Crystal  Space group  Theory  Result
FeNi3Zn2  P4/mmm, No. 123  r²SCAN  magnetic moment per atom 0.0 μB per atom
BaYScO4  Pnma, No. 62  HSE  calculated band gap 5.3 eV